With r²SCAN, we obtain for CoNiSi4 [P4/mmm, tetragonal] a r2SCAN square-wire resistivity ρ (w = 8 nm, T = 300 K, any SOC correction included) of 23.4 μΩ cm, a Drude transport lifetime τtr at T = 300 K of 22.6 fs, an electrical resistivity due to phonon scattering at 77 K in the Ziman approximation, using r2SCAN with any correction for spin-orbit interaction of 0.50 μΩ cm, a r2SCAN plasma frequency of 5.85 eV, a temperature coefficient of the phonon-limited resistivity at 300 K (r2SCAN, with any spin-orbit correction) of 0.429 % per K and a resistivity along the most resistive direction divided by that along the least resistive (r²SCAN, any spin-orbit correction included) of 1.14.
With r²SCAN, we obtain for BaLa2MnS5 [I4/mcm, tetragonal] a heat of formation of -2.22 eV per atom.
Calculations on Ca6NiIn [P21/m, monoclinic] with r²SCAN yield a cell volume per atom of 33.7 A^3/atom.
With HSE, we obtain for ScAl7N8 [Cm] an εs of 8.8.
With r²SCAN, we obtain for Hf2CS MAX phase [P63/mmc, hexagonal] a spin polarization of the current (negative for minority spin) of 0.00 %, a smallest principal value of the plasma frequency tensor of 2.80 eV, a largest principal plasma frequency of 3.72 eV, a resistivity scaling figure of merit ρ0 × λ of 30.2 10⁻¹⁶ Ω m², a resistivity × electron MFP, best axis of 25.8 10⁻¹⁶ Ω m² and a resistivity scaling figure of merit ρ0 × λ (worst axis) of 45.4 10⁻¹⁶ Ω m².
Calculations on TaSn2 [P6222] (spin-orbit: if heavy) with the Boltzmann equation for a metal (r2SCAN, scaled by Ziman's formula, with PBEsol's spin-orbit correction) yield an electrical resistivity due to phonon scattering at 77 K in the Ziman approximation, using r2SCAN with any correction for spin-orbit interaction of 13.74 μΩ cm.
With r²SCAN, we obtain for a (11-20) slab of barium hexafluorostannate (BaSnF6) [R-3, rhombohedral] an ionization energy of 9.68 eV.
Calculations on KCuGeS3 [C2/c, monoclinic] with r²SCAN yield a heat of formation of -0.77 eV per atom.